Calculated properties

[ωB97M-V/SMD//B3LYP-D4] the second intermediate in the aqueous cleavage of the Ge-Si bond of Ge(SiH3)2(OH)-SiH3 (a cluster model of SiGe) by OH⁻ with N(CH3)4⁺, 3 further explicit waters, etchant at 1 mol/L, its parts already together, associative path; at this point: with the bond broken and a new group on the center: intrinsic atomic orbital charge on the central Ge = 0.81 e, intrinsic atomic orbital charge on the leaving Si = -0.29 e